## low-density a-InGaZnO4 model with ρ = 5.53 g·cm⁻³, O atom (neighbours Zn at 1.93 Å (which has 4 O), Zn at 2.01 Å (4 O), In at 2.17 Å (5 O), In at 2.43 Å (5 O)), undefected host, quenched structure no. 1
r²SCAN results
remark: not checked against measurements; a learned potential made the glass
initial-state chemical shift of the O 1s binding energy from its mean in the defect-free film: 0.18 eV